Calculated properties

With r²SCAN, we obtain for Ba3MgNb2O9 (P-3m1) a calculated electronic band gap of 3.30 eV. Calculations on KHI2 (Pmn21) with r²SCANh yield a calculated electronic band gap of 5.07 eV. With anisotropic Eliashberg theory in r²SCAN, we obtain for ScHfC2 (R-3m) an anisotropic Migdal–Eliashberg critical temperature Tc calculated with r²SCAN of 1.5 K. Calculations on PH2F3 (Imm2) with r²SCAN+rVV10 yield a shear elastic modulus of 6 GPa and a Young modulus of 16 GPa. With r²SCAN, we obtain for PaSn4 (101) (I4/m) a WF of 4.20 eV. Calculations on AuInSiTe4 (C2) with AMSET without the carriers' screening of phonons (r²SCAN's bands fitted to HSE06's, with spin-orbit coupling) yield a polar optical phonon (POP) fraction of intrinsic electron scattering at 900 K of 96 %, an n-type power factor anisotropy at 900 K (AMSET, best-axis peak over worst-axis value at the same doping) of 1.4, an AMSET power factor at 900 K and optimal electron doping along the most favourable axis of 9.9 μW/(cm K²), an electrical conductivity at an electron concentration of 10¹⁹ cm⁻³ and 900 K (AMSET) of 50 S/cm and a μn from AMSET at 900 K and 10¹⁹ electrons/cm³ of 31 cm²/(V s). With r²SCAN, we obtain for Sc2Sb (P4/nmm) a shear elastic modulus of 47 GPa and a Young modulus of 117 GPa. Calculations on ZrS2 (P-3m1) with HSE06+D3 yield a net spin moment of 0.00 μ_B/atom. With phonons alone in r²SCAN, at 300 K, we obtain for DyMgPdAg (F-43m) an electronic mean free path ℓ at room temperature calculated with r²SCAN of 5.0 nm. With r²SCAN+rVV10, we obtain for the (102) surface of La3RuN5 (P4/ncc) a γ_surf of 1.26 J/m2. With r²SCAN+U, we obtain for CuMoO4 (C2/m) a bulk modulus K of 76 GPa. Experiment gives CuMoO4 (γ, P-1) a bulk modulus of 68 GPa (powder, third-order Birch-Murnaghan fit, B0' = 3.1, high-pressure XRD). With G0W0 with spin-orbit coupling, we obtain for ordered Hf0.875Ti0.125O2 (P1) a calculated electronic band gap of 5.32 eV. With r²SCAN+rVV10, we obtain for MgAl2GeAs4 (I-4) a calculated min. direct gap of 1.06 eV. With r²SCAN, we obtain for ScGaNb2O8 (P2) a shear elastic modulus of 72 GPa and a Young modulus of 192 GPa. With r²SCAN+rVV10, we obtain for PbYMn2Te8 (P4mm) a net spin moment of 0.00 μ_B/atom. With r²SCANh, of the electrons alone, at long wavelengths, we obtain for ZnMoN2 (P63/mmc) a refractive index anisotropy (Δn) of 0.830 and a refraction index of 3.536. Calculations on Li3BaYCd2Sb4 (P3m1) with r²SCAN yield a ΔEf of -0.80 eV per atom. Calculations on MgSnN2 (R-3m) (carriers: electrons) with a thermal average over PBEsol's bands (fitted to HSE06's) yield an electron conductivity effective mass (HSE06) of 0.206 mₑ. Calculations on AgUS3 (C2/m) with r²SCAN with independent particles and HSE06's gap, at long wavelengths yield a Δn(ω→0) in the IPA of 0.694 and an independent-particle refractive index in the long-wavelength limit of 2.91. With r²SCAN+rVV10, we obtain for PbGe2Te3 (Cmc21) a V/N of 30.6 Å3/atom. Calculations on Li2PtGe3 (P63/mmc) with r²SCAN yield a ΔEf of -0.39 eV per atom. With r²SCAN, we obtain for hexagonal ErGaO3 (remark: 4f moments left out) a net spin moment of 0.00 μ_B/atom. With r²SCAN, we obtain for Rb10Pt9S14 (11-20) (R3m) a γ_surf of 0.70 J/m2. Calculations on Ga7AsN6 (R3) with DD-RSH-CAM with spin-orbit coupling yield a calculated difference between the lowest direct and fundamental band gaps (E_dir − Eg) in DD-RSH-CAM of 0.00 eV.